TaTiC2 (I41/amd) by DFT (r2SCAN) => bulk modulus B_0 303 GPa
orthorhombic Mo3Cr2O12 (Pbcn) by r2SCAN+U => magnetization M 0.00 μ_B/atom
MgNiTe (F-43m), (110) surface by DFT (r2SCAN) (remark: on (110), next to Mg and Ni) => adsorption energy ΔE_ads of H2 dissociated into neighboring fragments, calculated with r2SCAN -0.73 eV
Co2Fe3Th (P6/mmm) by DFT (r2SCAN) => shear modulus μ 45 GPa, tensile modulus 122 GPa
Ta (I-43m) by DFT (r2SCAN) => magnetization M 0.00 μ_B/atom
AlSbSiO6 (P42nm), (110) surface by DFT (r2SCAN) => surface energy per unit area 1.39 J m-2
V3ScO9 (C2/m) by r2SCAN+U, for its lowest face => specific surface energy 0.54 J m-2, ionisation potential (IP) of the facet 7.48 eV
Zn6Pd4Rh4Te (001) surface (P4mm) by RPBE => DFT (RPBE) adsorption energy for H* -0.15 eV
PbSi23 (P3m1) by DFT (r2SCAN) => enthalpy of formation 0.06 eV per atom
Al2W4BaB4 (I-42m) by DFT (r2SCAN) => magnetization M 0.00 μ_B/atom
Ba10O26P6 (P-3) by DFT (r2SCAN) => enthalpy of formation -3.06 eV per atom
Ir3YB (100) surface (Pc) by DFT (r2SCAN) => adsorption energy of the undissociated N2 molecule with the r²SCAN meta-GGA -0.85 eV
BiCo4Sc (F-43m) by DFT (r2SCAN) => density ρ 9.36 g/cm3, energy relative to the most stable decomposition products 294 meV per atom, cohesive energy of the solid 4.19 eV per atom, total DOS at the Fermi energy 1.34 per eV per atom
Zn3Zr (Fm-3m) by DFT (r2SCAN) => magnetization M 0.00 μ_B/atom
Cd2Si2AsP3 (101) surface (C2) by DFT (r2SCAN) => surface energy per unit area 0.78 J m-2
WCo2MgSr6O14 (P4/n) by r2SCAN+U => first-step weight loss due to O2 release 0.5 %
HfY2N2 (P-3m1) by DFT (r2SCAN) => V/N 16.7 Å³/atom
Zn9O8F2 (P-4m2) by r2SCAN+rVV10 (remark: no self-trapped carrier was found) => E_ST (hole) 0.00 eV
CdMg2S3 (Fdd2) by DFT (r2SCAN) => enthalpy of formation -1.37 eV per atom
NaLiMg3W5N10 (Pm), (001) surface by the study of adsorption in HSE06 (starting from r2SCAN's structures) (remark: on one of two sides that nearly tie) => HSE06-calculated hydrogen adsorption energy ΔE_H -1.22 eV, HSE06-calculated chlorine adsorption energy ΔE_Cl -1.18 eV, HSE06 adsorption energy of H relative to that of Cl -0.04 eV
Pd12Cs7S16 (Pmm2) by DFT (r2SCAN) => enthalpy of formation -0.83 eV per atom
Hf4Sb2N3 (0001) surface (P-3m1) by DFT (r2SCAN) => electron work function 4.44 eV
PtLi (P-6m2) by DFT-PBEsol => magnetization M 0.00 μ_B/atom
OsRe16MoAs42 (110) surface (Cm) by r2SCAN+rVV10 => surface energy per unit area 1.11 J m-2
Hf5Sc2S13 (R3) by r2SCAN+rVV10 => magnetization M 0.00 μ_B/atom
Ti5NaO10 (P2/m) by DFT (r2SCAN) => V/N 12.0 Å³/atom
MnCu10BaSb4S13 (Fmm2) by DFT (r2SCAN) => V/N 20.3 Å³/atom
Pd2CsAs2 (001) surface (C2/m) by DFT (r2SCAN) => surface energy per unit area 0.30 J m-2
CsSiTe2 (P1) by DFT (r2SCAN) => V/N 49.9 Å³/atom
AlZnMgAgTe4 (I-4) by hybrid DFT (HSE06) => calculated smallest direct gap 2.40 eV, calculated energy gap including spin-orbit interaction 2.14 eV
Ru8Ag8O27 (C222) by DFT (r2SCAN) => enthalpy of formation -0.73 eV per atom
Fe14Ca4O25 (R32) by r2SCAN+U => min(E_non-FM) − E_FM -165 meV per magnetic atom